Simulation summary

orthorhombic In4RhYb [Pmma] by r2SCAN => energy of formation -0.5 eV/atom
monoclinic Mg2TeO4F2 [C2/m] by r2SCAN => volume 12 Å³/atom